DFT results

1. reaction AlO(OH)⁺(g) → AlO(g) + OH⁺(g): ωB97M-V//ωB97X-D3(BJ) (remark: not checked against measurements) dissociation energy at 0 K 8.15 eV
2. the gas-phase dissociation Ga(Me-amd)⁺ → Ga + Me-amd⁺ (rearranged), Me-amd: N,N'-dimethylacetamidinato: ωB97M-V//ωB97X-D3(BJ) (remark: not checked against measurements) dissociation energy at 0 K 4.47 eV
3. gas-phase dissociation SiCpCl3⁺ → SiCpCl2 + Cl⁺: ωB97M-V//ωB97X-D3(BJ) (remark: not checked against measurements) dissociation energy at 0 K 9.43 eV
4. gas-phase dissociation Al(nBu)Cl2⁺ → AlCl2 + nBu⁺ (rearranged): ωB97M-V//ωB97X-D3(BJ) (remark: not checked against measurements) dissociation energy at 0 K 1.30 eV
5. unimolecular decomposition WCl5(NH2)⁻ → Cl + WCl4(NH2)⁻ in vacuum: ωB97M-V//ωB97X-D3(BJ) (remark: not checked against measurements; far from the other functionals) dissociation energy at 0 K 2.61 eV
6. gas-phase dissociation TiF4(PMe3)⁻ → TiF4⁻ + PMe3: ωB97M-V//ωB97X-D3(BJ) (remark: not checked against measurements) dissociation energy at 0 K 0.21 eV
7. the gas-phase dissociation HCNH⁻ → NH + CH⁻, parent molecule: iminomethyl radical: ωB97M-V//ωB97X-D3(BJ) (remark: not checked against measurements) dissociation energy at 0 K 6.16 eV
8. gas-phase dissociation Zr(iPr)Cl3⁻ → ZrCl3 + iPr⁻: ωB97M-V//ωB97X-D3(BJ) (remark: not checked against measurements) dissociation energy at 0 K 4.18 eV
9. gas-phase reaction MoF3Cl⁻ → MoF3 + Cl⁻: ωB97M-V//ωB97X-D3(BJ) (remark: not checked against measurements) dissociation energy at 0 K 2.19 eV
10. reaction RuO(OH)⁺(g) → Ru(OH)(g) + O⁺(g): ωB97M-V//ωB97X-D3(BJ) (remark: not checked against measurements) dissociation energy at 0 K 10.48 eV
11. gas-phase dissociation Al(vinyl)Cl2⁻ → AlCl2⁻ + C2H3: ωB97M-V//ωB97X-D3(BJ) (remark: not checked against measurements) dissociation energy at 0 K 2.33 eV
12. reaction Ta(O)H⁺(g) → TaO(g) + H⁺(g): ωB97M-V//ωB97X-D3(BJ) (remark: not checked against measurements; a ground state's spin is unsure) dissociation energy at 0 K 8.17 eV
13. the gas-phase dissociation CH2=NH⁺ → H2CN + H⁺, parent molecule: methanimine: ωB97M-V//ωB97X-D3(BJ) (remark: not checked against measurements) dissociation energy at 0 K 7.34 eV
14. gas-phase dissociation AlCl3(C2H4)⁺ (in loosely held pieces) → AlCl2(C2H4)⁺ + Cl: ωB97M-V//ωB97X-D3(BJ) (remark: not checked against measurements; DFT may falsely share the charge between the ion's pieces) dissociation energy at 0 K 1.48 eV
15. gas-phase dissociation Nb(NtBu)(NEt2)2⁺ (rearranged) → Nb(NtBu)(NEt2)⁺ (rearranged) + NEt2: ωB97M-V//ωB97X-D3(BJ) (remark: not checked against measurements) dissociation energy at 0 K 3.70 eV
16. the gas-phase dissociation Zn(SiMe3)⁺ → Zn + SiMe3⁺: ωB97M-V//ωB97X-D3(BJ) (remark: not checked against measurements) dissociation energy at 0 K 0.79 eV